DFT results

When a Ni(Cd) center in wurtzite CdSe is calculated with r2SCAN+rVV10, the nearest-neighbor Ni-Se distance (charge state 0) is 2.41 Å and the off-center displacement of Ni (charge state 0) is 0.11 Å.